First-principles data

Formula, System, Method, Remark, Result
unsupported (011) nanosheet comprising 8 cationic layers of orthorhombic Pca21-Hf0.5Zr0.5O2, "polar axis c, Hf and Zr in alternate planes, 1 × (3 O replaced by 2 N) on each face per 37 Å² cell", LDA on r2SCAN+rVV10 geometries, not checked against measurements; includes the effect of the field from its faces' net charge; the bare film is only metastable, "ΔE per 3 O → 2 N substitution (vs. bare film, NH3 in, H2O out, negative if favorable) 4.174 eV"
freestanding (112)-oriented tetragonal ZrO2 (P42/nmc) thin film with a thickness of 8 cation layers, "hkl in the 3.6 × 3.6 × 5.2 Å cell setting, 3 HF/37 Å² adsorbed on each face", PBEsol on r2SCAN+rVV10 geometries, not checked against measurements; the bare film is only metastable; it may have no barrier to the lower form; only metastable, "integral adsorption energy per HF, starting from the uncovered film (negative for exothermic uptake) -1.945 eV"